Calculated properties

Compound, System, Functional, Remark, E_CBM - E(0/2+) [eV], E(0/2+) - E_VBM [eV]
peroxide defect formed by hole self-trapping (charge state +2) in a-InGaZnO₄ (cooling rate 3 K/ps), "within a few Å of an O atom contributing to the VBM, initially fourfold coordinated by Zn (1.89, 1.94, 1.99, 2.10 Å)", DD-PBE0, "a learned potential made the glass; not checked against measurements, and a related check on crystals missed; one site in one model", 1.85, 1.58